DFT-r2SCAN gives the rhodium interstitial in tetragonal Ti$_{2}$N in P4$_{2}$/mnm (remark: not checked against measurements) a solution energy of Rh relative to bulk Rh of 3.57 eV. r2SCAN on HSE06 geometries gives a germanium-on-aluminum substitution complexed with a hafnium-on-aluminum substitution in AlN (charge -1, spin 1/2, about Cs symmetry, nucleus: N with 3 Al at 1.86 to 1.89 Å and 1 Hf at 2.11 Å, 2.11 Å from the atom with the most spin, mean of 2 alike) (remark: in a test radical the isotropic part was over 25% off the all-electron value) an a$_{iso}$(¹⁴N) of 3.66 MHz and a ¹⁴N anisotropic hyperfine constant b (A∥ = a + 2b) of 1.48 MHz. r2SCAN ΔSCF predicts that an O atom (neighbours Ga at 1.79 Å (which has 4 O), Ga at 1.91 Å (5 O), In at 2.11 Å (5 O), In at 2.51 Å (6 O); 2.61 Å from the defect) at interstitial H (charge -1; as H on metal; nearest metals Ga at 1.6 Å, In at 2.5 Å, Ga at 2.7 Å, Ga at 2.8 Å and In at 3.5 Å) in amorphous InGaO_x (In/Ga = 1/2) (remark: not checked against measurements; a learned potential made the glass; usually not the lowest form at this charge; includes a lasting rearrangement of the glass; without the cell's charged background, about 0.2 eV higher per unit of positive charge) has an O 1s core-level binding energy shift relative to the O average in the defect-free film of 0.27 eV. PBEsol on r2SCAN geometries predicts that rhenium diffusion via vacancies in cubic PtAl$_{2}$ in Fm-3m (on Al's site, paired with a vacancy of Al) (remark: not checked against measurements; a structure wasn't relaxed in its final electronic state) has a binding energy of the solute–vacancy pair (positive values mean binding) of 0.43 eV. r2SCAN-D4/SMD//B3LYP-D4 with no outer waters predicts that the aqueous conversion of [HfF4(H2O)4] (dodecahedral, singlet) to [HfF4(H2O)2] (octahedral, singlet) (balanced by liquid water) (remark: not checked against measurements) has a standard-state Gibbs free energy change (25 °C) of -24.0 kJ/mol. rev-vdW-DF2 gives N(CH$_{3}$)$_{2}$ adsorbed on Al-terminated Al$_{3}$Ti(110) precovered with 11.4 C per nm² (1.4 nm² cell) (remark: this method missed its lab check on clean surfaces; the surface itself rearranges; an adsorbed state may be short-lived; may include a further rebuilding of the surface) a formation energy relative to CH$_{4}$(g), NH$_{3}$(g) and H$_{2}$(g) of -0.38 eV and an adsorption energy penalty vs. the clean surface (positive = weaker binding) of -1.14 eV. RPBE//r2SCAN+rVV10 gives the reaction HCl(g) → HCl(surface, split or whole) on clean (110) surface of GaAs following HCl adsorption to a coverage of 0.7 molecules/nm² (1.35 nm² cell) (remark: r2SCAN+rVV10 missed its lab check on metals) a ΔE$_{r}$ averaged over coverage from 0 to this value of -0.71 eV. r2SCAN+rVV10 predicts that a surface Ni atom (bonded to 6 Si, and to Ru of the adsorbate; 1.3 Å below the adsorbate-free surface's top heavy atom) beside intact adsorbed RuCp2 on clean (010)-oriented NiSi surface (Pnma convention, b shorter than a and c) (coverage 0.89 per nm²) (remark: the thin slab distorts; the surface is metastable, as it has a lower form; partly dissociated, with a bond stretched by over 18%) has a minimum Ni–Si bond length of 2.31 angstrom, a largest bonded Ni–Si distance of 2.54 angstrom and a Ni–Ru bond length to the adsorbate of 2.95 angstrom. ωB97M-V/SMD//B3LYP-D4 with no outer waters predicts that the aqueous [Ru(C$_{2}$O$_{4}$)(OH)(H$_{2}$O)$_{3}$]⁻ ion (octahedral, singlet, ligand bound by 2 carboxyl O; ligand, in any protonation state: oxalate) has an intrinsic atomic orbital partial charge on ruthenium of 0.86 e, an IAO charge of oxalate of -1.56 e, a partial charge on the hydroxide ligand from intrinsic atomic orbital analysis of -0.70 e, an average intrinsic atomic orbital (IAO) charge per coordinated water molecule of 0.13 e and a charge of the most positive hydrogen atom in the intrinsic atomic orbital basis of 0.428 e. r2SCAN molecular dynamics gives a primary B recoil in BN (hexagonal BN structure, bonded to 3 N, 192-atom cell at 0 K, at r2SCAN+rVV10's lattice, kicked along [-0.54 -0.46 1 0.4], 43° from pointing at a bonded neighbour, on a line that passes 0.8 Å from the B atom 5.0 Å ahead) a maximum kinetic energy of any atom other than the PKA at a recoil energy of 32.6 eV of 3.0 eV and a maximum kinetic energy of any atom other than the PKA at a recoil energy of 35.7 eV of 3.6 eV. DFT-r2SCAN predicts that an O atom (bonded to 3 Hf at 2.03 to 2.08 Å; 0.2 Å from the defect's centre; 4.2 Å into the monoclinic HfO2(010) from the electrode's outer plane) at an O vacancy (4.1 Å into the monoclinic HfO2(010) from the electrode's outer plane) in a stack of monoclinic HfO2(010) between TiN(001) electrodes with 7.5 more O per nm² (remark: one small model of the interface; includes a wider rearrangement of the stack; atoms move off their sites; the defect has rebonded away from its first site; a lower structure may be missing) has a topological (Bader) charge of O in the ground state of -1.33 e and an electron gain Δn at the core-hole site (bands within ~1 eV of E$_{F}$) of 0.00. optB88-vdW on rev-vdW-DF2 geometries gives an ordered monolayer of the amine C10H6F17N (R-NH2 → RNH2*, R = 1H,1H,2H,2H-perfluorodecyl) on bare tetragonal SrTiO3(001), SrO-ended (2.2 molecules per nm², 2 per cell) (remark: this kind of calculation missed its lab check; such changes were mostly too negative) a work function change upon coating (vacuum level shift, no band bending) of -0.25 eV. r2SCAN on HSE06 geometries gives substitutional beryllium in cubic diamond (C) (charge +1, spin 3/2, about Td symmetry, nucleus: Be with 4 C at 1.69 to 1.70 Å, part of the defect and with the most spin) an isotropic hyperfine coupling constant for ⁹Be of 2.94 MHz, a ⁹Be dipolar HFC constant A$_{dip}$ (A∥ = A$_{iso}$ + 2A_dip) of 0.00 MHz, a ⁹Be quadrupole coupling constant of 0.00 MHz and a site spin magnetisation (Voronoi-cell integration) of 0.263 electrons. r2SCAN+rVV10//rev-vdW-DF2 gives the bond scission of adsorbed Al(CH$_{2}$CHCH$_{2}$)(CH$_{3}$) that gives Al(CH$_{2}$CHCH$_{2}$)* and CH$_{3}$* on the Al-terminated (100) surface of NiAl (remark: the same calculation in rev-vdW-DF2 missed its lab check) a barrier height from the adsorbed reactant to the transition state of 0.23 eV. DFT-r2SCAN gives N-segregated Cu(111)/Mo(110) coincidence interface (one solute atom per 1.11 nm², matched at 10:8 surface cells, rotated by 5.3°, Mo strained by 0.3% and -1.7%) (remark: not checked against measurements; an idealized interface, with no sites tried inside the Mo; the conductor would break within itself first) an E$_{seg}$^FS, interstitial solute from bulk Cu to the Cu fracture surface (negative = bound) of -0.68 eV. optB86b-vdW on r2SCAN geometries predicts that Nb migration by the vacancy mechanism in CuAl2 in I4/mcm (on Al's site, paired with a vacancy of Al) (remark: not checked against measurements) has a binding energy of the solute–vacancy pair (positive values mean binding) of 0.85 eV. DFT-r2SCAN predicts that an O atom (bonded to 3 Ga; to 1 In and 3 Ga without the defect; 2.89 Å from the defect) at an O vacancy (charge 0; the missing O was bonded to 3 Ga; nearest metals Ga at 1.5 Å, Ga at 1.6 Å, Ga at 2.1 Å, Ga at 3.3 Å and Ga at 3.4 Å) in amorphous InGaO_x (In/Ga = 1/5) (remark: not checked against measurements; a learned potential made the glass; with the core hole its sign may differ) has an O 1s binding energy shift in the initial-state approximation, relative to the O mean in the pristine film of 0.14 eV and an initial-state O 1s core-level shift (CLS) from the same atom's binding energy in the pristine structure of -0.27 eV. r2SCAN + T-matrix and Boltzmann transport predicts that a titanium-on-indium substitution in rhombohedral ZnInGaO$_{4}$ in R3m (ordered model, charge +1, no free-carrier scattering, 1e20 defects/cm³) (remark: this method missed its lab check on dopants that give free carriers; the defect's scattering is probably a little low; the real, disordered material conducts heat much less well) has a κ$_{L}$ ∥ c at 300 K of 16.0 W/m-K. HSE06 ΔSCF on r2SCAN+rVV10 geometries gives a surface Si atom (bonded to O and 2 Ge, and to O of the adsorbate; 1.2 Å below the adsorbate-free surface's top heavy atom) beside adsorbed atomic O on OH/H-terminated Si$_{0.5}$Ge$_{0.5}$(100) (OH on Si and H on Ge of each dimer, alternating sides along the row) (coverage 0.82 per nm²) (remark: one random arrangement of the alloy; a bond of the surface opens) a Si 2p3/2 core ionization energy (relative to the vacuum level of the surface with no adsorbate, calibrated using one experimental peak) of 105.35 eV and a ΔBE(Si 2p3/2) vs. the substrate peak of 1.61 eV. HSE06 on r2SCAN geometries predicts that an In atom (bonded to 5 O; 3.78 Å from the defect) at an O vacancy (charge +2; the missing O was bonded to 1 Ga and 3 Zn; nearest metals Zn at 2.2 Å, Ga at 2.2 Å, Zn at 2.2 Å, Zn at 2.6 Å and Ga at 3.2 Å) in amorphous indium gallium zinc oxide with an atomic ratio of In:Ga:Zn = 2:1:3 (remark: such values missed their lab check, which had only other elements; a learned potential made the glass; includes a lasting rearrangement of the glass) has a ¹¹⁵In quadrupolar coupling constant C_Q of -164 MHz. G0W0@ωB97X-D3(BJ)//ωB97X-D3(BJ) predicts that gaseous YEt2(NH2) (name: amidodiethylyttrium) (remark: not checked against measurements) has an E$_{B}$ of occupied level 13 (numbered from the HOMO, degenerate levels grouped) of 24.7 eV and an E$_{B}$ of occupied level 14 (numbered from the HOMO, degenerate levels grouped) of 31.3 eV. PW6B95-D3(BJ)//ωB97X-D3(BJ) predicts that an intermediate of the gas-phase ligand exchange Ru(MeCp)2 + AlCl3 → Ru(MeCp)Cl + Al(MeCp)Cl2 (singlet, with both the old and the new bonds) (remark: not checked against measurements) has an enthalpy relative to the separated reactants at 298 K of 63.5 kJ/mol. r2SCAN+rVV10 gives a bilayer of GaSe-type GaInSe2 (Se-In-Ga-Se from the bottom) on ZrSe2 with its upper layer shifted 5/6 of the cell's long diagonal from AbC CbbC stacking (sites lettered from the bottom, anions in capitals, strained to a common lattice, AbC AccA is at 1/3) (remark: not checked against measurements) an energy relative to AbC AccA stacking of 50.21 meV per unit cell, an interlayer distance between facing atomic planes of 3.507 angstrom and a Δφ (electrostatic potential in vacuum, above minus below) of 345.1 mV. RPBE predicts that Ge diffusion along the coincidence interface between Ir (111) and the O-terminated (0001) face of α-quartz SiO$_{2}$ (matched at 13:4 surface cells, rotated by 13.9°, SiO2 strained by -0.4% and -0.4%) (remark: the same calculation in r2SCAN missed its lab check; an idealized interface; metastable, as the host can rebuild around the defect) has a Ge interstitial/interstitialcy migration energy, [-101] direction of 1.52 eV and a Ge interstitial/interstitialcy migration energy, [1-21] direction of 1.52 eV. rev-vdW-DF2 predicts that CH$_{3}$-precovered (7.9 nm⁻²), Si-terminated TaSi$_{2}$(10-12) with adsorbed SiH$_{3}$Cl (1.53 nm² cell) (remark: the surface itself rearranges; an adsorbed state may be short-lived; it may split as it lands; the layer has a lower arrangement that the search missed) has a d(Si_ads–Ta_surf), shortest of 2.54 angstrom, a d$_{min}$(Si_ads-Si_surf) of 2.74 angstrom, a d(H_ads–Ta_surf), shortest of 1.84 angstrom, a largest Si-H bond length inside the adsorbate of 1.81 angstrom and a Si–Cl bond length in the adsorbate of 2.14 angstrom. r2SCAN+rVV10 predicts that the etch step Cl(g) → Cl (on its neighbour Si), with none of the surface's bonds parted (the first reaction of Cl• near the Si-Si back bond of (*Si)2SiF2; once the site has reacted with 1 F2) on Si(100)-(2×1), with one F on each dimer atom (1.18 nm² cell) (remark: the path was followed in a higher electronic state; without the halogen atom's spin-orbit coupling) has a zero-point energy correction to the reaction energy, from separated reactants to product of 0.01 eV. PBEsol on r2SCAN geometries predicts that an extra Rh atom in amorphous Nb2O5 (charge +1, Fermi level at mid-gap, mean over cells' lowest sites) (remark: not checked against measurements; a learned potential made the glass; the glass settled further in some cells) has a solution energy referenced to bulk Rh of 0.84 eV and an insertion energy relative to an isolated Rh atom of -5.83 eV. RPBE on rescaled r2SCAN geometries gives a free-standing 1.09 nm thick (111) film of RuSi in Pm-3m (13 atomic layers, both faces Si-terminated, 300 K, current along [10-1]) (remark: not checked against measurements) a Sharvin conductance per width G$_{Sh}$/W at a Fermi-level offset of +0.1 eV of 6.33 G₀/nm. RPBE//r2SCAN+rVV10 predicts that the reaction Mg* + 2 CH3SH(g) → Mg vacancy holding 2 H + Mg(SCH3)2(g) at a top Mg atom (originally bonded to 5 O) on clean MgO(100) (1.41 nm² cell) (remark: r2SCAN+rVV10 missed its lab check on which materials etch) has an overall ΔE per removed atom of 2.50 eV. DFT-HSE06 gives a lithium-on-arsenic substitution in monoclinic As$_{2}$Se$_{3}$ in C2/m (on the 4i site with 6 Se neighbours at a mean 2.68 Å) (remark: this method missed its lab check) a transition level ε(0/2-) measured from the VBM of 0.22 eV and a transition level ε(0/2-) measured down from the CBM of 0.80 eV. r2SCAN ΔSCF gives an In atom (with a share of the trapped electrons; neighbours O at 2.07, 2.10, 2.17 and 2.27 Å; nearest metal In at 2.78 Å; 2.5 Å from the defect) at interstitial H (charge -1; as a hydroxyl; nearest metals In at 2.5 Å, In at 2.6 Å, In at 2.7 Å, In at 2.9 Å and In at 3.0 Å) in In$_{2}$O$_{3}$ in the amorphous state (remark: not checked against measurements; a learned potential made the glass; it may ionize in a larger cell; metals trap two of the electrons, and in HSE06 such forms are almost never as stable as charge +1; without the cell's charged background, about 0.2 eV higher per unit of positive charge) an In 3d core-level binding energy shift relative to the In average in the defect-free film of -0.23 eV. r2SCAN+rVV10 gives HNMe2 adsorbed on α-quartz SiO2(10-10) with 7.6 vicinal silanols per nm² (coverage 0.76 per nm², intact) (remark: this method missed its lab check; at best metastable, as a reacted form is lower in r2SCAN+rVV10) a binding energy to the surface (negative if bound) of -0.87 eV.